Calculated properties

- tetragonal Ag2 Be1 S4 Sn1 (I-4), (100) surface plane, slab thickness = 8.4 Å: DFT (r2SCAN) specific surface energy 0.82 J/m^2